Calculated properties

Crystal & Symmetry & System & Method & Remark & Result \\
\hline
PbCaRu$_2$O$_6$ & I-42m, no. 121 & - & PBE & - & ρ 7.443 g/cc; mean NN distance 2.102 Å; cell length a 5.506 Å; cell parameter along the c axis 8.028 Å; ⟨d$_{NN}$⟩ (Pb site, 8-fold coordination) 2.652 Å \\
Y$_2$Cr$_2$Al$_2$O$_9$ & Pbam, no. 55 & - & r2SCAN & - & magnetization M 0.00 μ_B/atom \\
ReMoO6 & Cmmm & +0.75% biaxial strain in the (100) plane & PBE & - & energy difference ΔE with respect to the unstrained lattice 2.340 meV/atom; mean biaxial stress (tension positive) 3.306 GPa \\
Zr$_2$TiS$_6$ & P-3m1, no. 164 & - & PBEsol & doubtful: it includes the strain energy of another functional's geometry & ΔH$_f$ -1.25 eV per atom \\
α-BiB$_3$O$_6$ & C2, no. 5 & - & PBE & - & ΔH$_f$ -2.14 eV per atom \\
LuTaO$_4$ & P-4m2, no. 115 & at 3 GPa & PBE0@PBE & - & theoretical band gap 5.22 eV \\
VO$_2$ & P4$_2$/mnm, no. 136 & using the NbO$_2$ cell parameters & optB88-vdW+U & - & density of states within about 0.2 eV of the Fermi energy 0.947 states/eV per atom; spin polarisation of the electronic states near the Fermi level 100 %; largest local magnetic moment (spin contribution) 1.296 μB \\
Ge2BiSb3Te8 & Cm & at 1.5 GPa & PBE & - & cell length a 26.42 Å; cell length b 4.246 Å; cell parameter along the c axis 7.477 Å; ρ 6.927 g/cc; mean NN distance 2.975 Å; minimum first-shell coordination distance d$_{min}$ of Bi 3.049 Å \\
ZnB2CSi & Pmn21 & at 1.5 GPa & PBEsol & - & density of states within about 0.2 eV of the Fermi energy 0.196 states/eV per atom \\
ordered Zn$_{0.5}$Mg$_{0.5}$ & P4/mmm, no. 123 & - & PBE & - & density of states within about 0.2 eV of the Fermi energy 0.331 states/eV per atom \\
GeS & - & two-dimensional (2D) nanosheet, +2% equibiaxial in-plane strain & LAK & doubtful: it relaxed to a cell whose proportions differ from the given one's by over 8% & VBM depth below vacuum 5.40 eV \\
VCoSi & F-43m, no. 216 & (001)-plane biaxial strain: +3%, cell clamped out of plane & PBEsol & doubtful & static dielectric constant 46.2 \\
CuPt-ordered In$_{0.5}$Ga$_{0.5}$Sb & - & - & PBE+D4 & doubtful: it includes the strain energy of another functional's geometry & ΔE relative to R-3m -65.56 meV/atom \\
PbSi3C3Sn & P3m1 & -1.5% uniaxial strain along [11-20] & rev-vdW-DF2 & doubtful: the cells may differ in a second way, such as a distortion that only some of them made, so their differences needn't come from the stated change & ρ 6.033 g/cc; strain averaged over the two transverse directions 0.143 % \\
MgCdZn$_2$O$_4$ & P3m1, no. 156 & (0001)-plane biaxial strain: +1.5%, cell clamped out of plane & MACE-MPA-0 (machine-learned potential) & - & energy difference ΔE with respect to the unstrained lattice 4.286 meV/atom; mean biaxial stress (tension positive) 3.302 GPa \\
GeSe & - & two-dimensional (2D) nanosheet, +1.6% in-plane uniaxial strain perpendicular to the shortest lattice vector, other dimensions fixed & PBEsol & doubtful & hole effective mass (harmonic mean over directions) 1.661 m0 \\